bare NiSi(010), in the setting Pnma, whose b is the shortest axis versus amorphous SiO2 with 4.1 OH per nm², initial uptake of HfCl4 after the inhibitor butanethiol (100 Pa; a layer with a one-molecule gap in each cell wherever it stays), precursor at 10 Pa; transition-state theory on rev-vdW-DF2//r2SCAN+rVV10 (no better than guessing on published processes) (remark: this method missed its lab check on sticking probabilities; first steps on ideal surfaces, not a film's selectivity; one patch of a glass that a learned potential made; the limits are for a further step that takes 1 s or no time; the slab has a lower form; this approach missed its lab check on selectivity; uptake on NiSi(010) is rough); lower limit of log10 of the uptake rate on NiSi(010) over that on SiO2 (150 °C) -10.9; lower limit of log10 of the uptake rate on NiSi(010) over that on SiO2 (250 °C) -11.7; lower limit of log10 of the uptake rate on NiSi(010) over that on SiO2 (350 °C) -11.9; upper limit of log10 of the uptake rate on NiSi(010) over that on SiO2 (150 °C) 0.0; upper limit of log10 of the uptake rate on NiSi(010) over that on SiO2 (250 °C) 0.1; upper limit of log10 of the uptake rate on NiSi(010) over that on SiO2 (350 °C) 0.1